Calculated properties

* B19 TiPd (Pmma), Au substituting for Pd, 1 in 16: optB86b-vdW density of states N(E) averaged over approximately E_F ± 0.4 eV 1.208 states/eV per atom
* Ba2SrFeSn2O9 (P3m1, trigonal): MS-PBEl density of states N(E) averaged over approximately E_F ± 0.4 eV 0.091 states/eV per atom, spin polarisation near the Fermi level 96.62 %, largest local spin magnetic moment μ_spin 3.423 μ_B
* magnesium iron phosphide (Mg2Fe3P) (R-3m, rhombohedral): r2SCAN (remark: not the ground state) density of states N(E) averaged over approximately E_F ± 0.4 eV 0.591 states/eV per atom, spin polarisation near the Fermi level -41.60 %, largest local spin magnetic moment μ_spin 2.079 μ_B
* intermetallic TiNbW2Al12 (Pmmm, orthorhombic), neutral antisite Nb on the W sublattice (Nb_W), 32-atom cell: HSE06 density of states N(E) averaged over approximately E_F ± 0.4 eV 0.154 states/eV per atom
* CuSbSnS4 (Imma, orthorhombic), Pb replacing Sb (Pb_Sb), 1 in 4: MGGAC density of states N(E) averaged over approximately E_F ± 0.4 eV 0.218 states/eV per atom
* Ga2B3N3As2 (Cm): r2SCAN+SOC density of states N(E) averaged over approximately E_F ± 0.4 eV 0.143 states/eV per atom
* intermetallic YCu4Al2 (I4/mmm, tetragonal), Ni replacing Cu (Ni_Cu), 1 in 16: PBEsol density of states N(E) averaged over approximately E_F ± 0.4 eV 0.387 states/eV per atom
* intermetallic Au2Cu2Sn (P4/mbm, tetragonal), neutral Cu vacancy (V_Cu), 30-atom cell: HSEsol density of states N(E) averaged over approximately E_F ± 0.4 eV 0.233 states/eV per atom
* ZrPd6Si4 (P-6m2): SCAN+rVV10 density of states N(E) averaged over approximately E_F ± 0.4 eV 0.375 states/eV per atom
* intermetallic NbCo5 (F-43m, cubic), Mo replacing Nb (Mo_Nb), 1 in 4: AM05 (remark: doubtful) density of states N(E) averaged over approximately E_F ± 0.4 eV 1.483 states/eV per atom, spin polarisation near the Fermi level -57.94 %, net μ_spin per cell 22.42 μ_B, largest local spin magnetic moment μ_spin 1.559 μ_B
* Y5Se5S2 (C2/m): r2SCAN density of states N(E) averaged over approximately E_F ± 0.4 eV 0.185 states/eV per atom
* Mg3ZnGa4 (P-1), neutral Mg-on-Ga antisite, 32-atom cell: PBEsol density of states N(E) averaged over approximately E_F ± 0.4 eV 0.363 states/eV per atom
* zirconium gallium carbide (Zr5Ga2C3) (C2/m, monoclinic), Zn replacing Ga (Zn_Ga), 1 in 6: r2SCAN density of states N(E) averaged over approximately E_F ± 0.4 eV 0.334 states/eV per atom
* intermetallic ScPd2In7 (I4/mmm, tetragonal): r2SCAN density of states N(E) averaged over approximately E_F ± 0.4 eV 0.325 states/eV per atom
* intermetallic RhCu2Zn5 (C2/m, monoclinic), neutral Zn vacancy (V_Zn) (next to 4 Rh and 8 Zn), 32-atom cell: r2SCAN density of states N(E) averaged over approximately E_F ± 0.4 eV 0.273 states/eV per atom
* MoSi2C3 (P63mc), P substituting for C (next to 3 Mo and 1 Si), 1 in 24: PBEsol density of states N(E) averaged over approximately E_F ± 0.4 eV 0.332 states/eV per atom
* intermetallic La2Zn3Al6 (P-62m, hexagonal): r2SCAN density of states N(E) averaged over approximately E_F ± 0.4 eV 0.281 states/eV per atom
* rock-salt InP (Fm-3m), W substituting for In, 1 in 16: rVV10 density of states N(E) averaged over approximately E_F ± 0.4 eV 0.411 states/eV per atom
* intermetallic CaMgAl4 (F-43m, cubic), Cd replacing Al (Cd_Al), 3.12% Cd: HSE06 density of states N(E) averaged over approximately E_F ± 0.4 eV 0.426 states/eV per atom
* VMo2TaS8 (P-6m2): LDA density of states N(E) averaged over approximately E_F ± 0.4 eV 0.353 states/eV per atom, spin polarisation near the Fermi level -6.14 %, largest local spin magnetic moment μ_spin 0.572 μ_B
* intermetallic YLuNi2In4 (Amm2, orthorhombic): r2SCAN+rVV10 density of states N(E) averaged over approximately E_F ± 0.4 eV 0.411 states/eV per atom, formation energy referenced to the Cmcm phases of YNiIn2 and LuNiIn2 0.850 meV per atom
* intermetallic BaNi3Zn2 (P6/mmm, hexagonal): LDA density of states N(E) averaged over approximately E_F ± 0.4 eV 0.524 states/eV per atom
* AlTa2W5 (Pm): PBEsol density of states N(E) averaged over approximately E_F ± 0.4 eV 0.639 states/eV per atom, G_H 102.9 GPa, VRH-averaged elastic modulus E 272.8 GPa, ν_H 0.326, polycrystalline P-wave velocity 4.846 km/s, aggregate shear-wave velocity V_S 2.464 km/s
* intermetallic YNb2Pd9 (P4/mmm, tetragonal), neutral antisite Nb on the Pd sublattice (Nb_Pd) (site 3 of 4), 24-atom cell: AM05 density of states N(E) averaged over approximately E_F ± 0.4 eV 0.533 states/eV per atom